DFT results

| Compound | Symmetry | Case | Theory | Interatomic separation r(As-C) for the 4 C atoms closest to As [angstrom] | Radial force constant kr between As and each of its 4 nearest C neighbours [eV/Å²] |
|---|---|---|---|---|---|
| 4H-SiC | P63mc | As on Si's site, 4H polytype, quasi-cubic (k) Si site, charge +1 | DFT (PBEsol) | 1.93 | 11.0 |